Task: estimate the MACE-MPA-0 (machine-learned potential) result for ordered Ba₀.₅Sr₀.₅CaAg (Amm2) (1/1 SL).
Answer: Voigt–Reuss–Hill shear modulus 10.64 GPa, VRH-averaged elastic modulus E 27.13 GPa, maximum phonon frequency at Γ (simulation cell) 157.9 cm⁻¹, Voigt-Reuss-Hill Poisson ratio ν_VRH 0.275, polycrystalline longitudinal sound velocity 2.941 km s⁻¹ and polycrystalline shear wave velocity 1.639 km s⁻¹

Q: What does EAM (force field) give for TiMoCu (P4/nmm)?
A: The Voigt–Reuss–Hill shear modulus is 67.00 GPa, the VRH-averaged elastic modulus E is 173.4 GPa, the second-order elastic constant C11 is 213.3 GPa, the second-order elastic constant C12 is 112.7 GPa, the second-order elastic constant C13 is 107.9 GPa and the second-order elastic constant C33 is 185.6 GPa.

Q: What does DFT (r2SCAN) give for Li₂MnBr₂Cl₂ (Cmmm) (1/1 SL)?
A: The Voigt–Reuss–Hill shear modulus is 14.78 GPa, the VRH-averaged elastic modulus E is 36.77 GPa, the maximum phonon frequency at Γ (simulation cell) is 321.3 cm⁻¹, the highest spin magnetic moment among all atomic sites is 4.580 μB, the local orbital moment on the most magnetic species is -0.001 μB and the Voigt-Reuss-Hill Poisson ratio ν_VRH is 0.244.

Q: What does PET-OMat-S (machine-learned potential) give for SrCuP (P-6m2)?
A: The Voigt–Reuss–Hill shear modulus is 48.15 GPa, the VRH-averaged elastic modulus E is 115.0 GPa, the second-order elastic constant C11 is 155.6 GPa, the second-order elastic constant C12 is 32.90 GPa, the second-order elastic constant C13 is 19.76 GPa and the second-order elastic constant C33 is 116.6 GPa.

Task: estimate the r2SCAN+rVV10 result for galena (lead(II) sulfide).
Answer: Voigt–Reuss–Hill shear modulus 33.11 GPa, VRH-averaged elastic modulus E 84.06 GPa, second-order elastic constant C11 148.8 GPa, second-order elastic constant C12 16.73 GPa, second-order elastic constant C44 20.05 GPa and Voigt-Reuss-Hill Poisson ratio ν_VRH 0.269
In experiments on PbS (Fm-3m), the shear modulus is 31.9 GPa (galena, single crystal, 298 K), the Young's modulus is 70.2 GPa (300 K, from measured sound speeds, ultrasonic pulse-echo), the C11 is 126 GPa (cubic, single crystal, 298 K), the C12 is 29.8 GPa (galena, single crystal, 298 K), the C44 is 25 GPa (galena, single crystal, 298 K) and the Poisson's ratio is 0.28 (galena, isotropic mean value for mineral).

Task: estimate the MACE-MPA-0 (machine-learned potential) result for Rh₄Cu (I4/mmm).
Answer: Voigt–Reuss–Hill shear modulus 103.7 GPa, VRH-averaged elastic modulus E 269.0 GPa, second-order elastic constant C11 402.2 GPa, second-order elastic constant C12 121.6 GPa, second-order elastic constant C13 176.2 GPa and second-order elastic constant C33 259.1 GPa

Task: estimate the PET-OMAD-S (machine-learned potential) result for Ru₃P₂ (P3̄m1).
Answer: Voigt–Reuss–Hill shear modulus 79.79 GPa, VRH-averaged elastic modulus E 214.4 GPa, second-order elastic constant C11 359.4 GPa, second-order elastic constant C12 219.8 GPa, second-order elastic constant C13 176.2 GPa and second-order elastic constant C33 254.3 GPa

Task: estimate the PET-OMat-S (machine-learned potential) result for Ni₂GaSiGe₂ (P1).
Answer: Voigt–Reuss–Hill shear modulus 63.67 GPa, VRH-averaged elastic modulus E 163.2 GPa, maximum phonon frequency at Γ (simulation cell) 323.7 cm⁻¹, Voigt-Reuss-Hill Poisson ratio ν_VRH 0.281, polycrystalline longitudinal sound velocity 5.502 km s⁻¹ and polycrystalline shear wave velocity 3.034 km s⁻¹